DFT results

r2SCAN+rVV10 gives Cl6Cs2LiRu [P-3m1] a phonon cut-off frequency ν_max of 372 cm⁻¹, a highest zone-center longitudinal optical phonon frequency of 372 cm⁻¹, an average phonon frequency ⟨ω⟩ of 160 cm⁻¹, a Θ_D from the first moment of the phonon DOS of 307 K, a width of the largest phonon bandgap of 27 cm⁻¹ and a zero-point energy of 29.8 meV per atom. DFT-r2SCAN predicts that Pd3S [Cmcm] has a phonon cut-off frequency ν_max of 377 cm⁻¹, an average phonon frequency ⟨ω⟩ of 168 cm⁻¹, a Θ_D from the first moment of the phonon DOS of 321 K, a width of the largest phonon bandgap of 67 cm⁻¹, a zero-point energy of 31.2 meV per atom and an isochoric specific heat capacity (298 K) of 0.265 J/g·K. DFT-r2SCAN predicts that CuHg2AlS4 [I-4] has a phonon cut-off frequency ν_max of 451 cm⁻¹, a highest zone-center longitudinal optical phonon frequency of 448 cm⁻¹, an average phonon frequency ⟨ω⟩ of 197 cm⁻¹, a Θ_D from the first moment of the phonon DOS of 377 K, a width of the largest phonon bandgap of 65 cm⁻¹ and a zero-point energy of 36.6 meV per atom. r2SCAN+U predicts that CrIn2O6Sc [R3] has a phonon cut-off frequency ν_max of 674 cm⁻¹, a highest zone-center longitudinal optical phonon frequency of 663 cm⁻¹, an average phonon frequency ⟨ω⟩ of 357 cm⁻¹, a Θ_D from the first moment of the phonon DOS of 685 K, a width of the largest phonon bandgap of 35 cm⁻¹ and a zero-point energy of 66.4 meV per atom.